## aqueous cleavage of the Hf-N bond of Hf(NH2)3-NHHf(NH2)3 (a cluster model of a nitrogen-rich nitride of Hf) by F⁻, 3 further explicit waters, etchant at 1 mol/L, a path on which the metal first binds the new group
PBE0-D3(BJ)/SMD//B3LYP-D4 results
remark: this method missed its lab check; includes the metal's uptake of water; the metal may hold too few waters; forms with a further bridge, which can be much lower, were left out
G(reactant complex) − G(separated reactants) at 25 °C: -235.3 kJ mol⁻¹
ΔG‡(TS1) vs. separated reactants (Hf–F formation, 25 °C): -208.2 kJ mol⁻¹
ΔG(INT) relative to isolated reactants (bond unbroken, new metal-bound group other than H₂O, T = 25 °C): -262.7 kJ mol⁻¹
ΔG of TS2 vs. separated reactants (Hf–N cleavage, 25 °C): -229.4 kJ mol⁻¹
ΔG of the product complex vs. separated reactants (25 °C): -266.1 kJ mol⁻¹